Simulation summary

[PET-MAD-S 1.6 (machine-learned potential)] Br1 P2 S4 Sc1 (space group P4/mmm, tetragonal) (remark: without LO-TO splitting): ω_max(Γ) = 332 cm^-1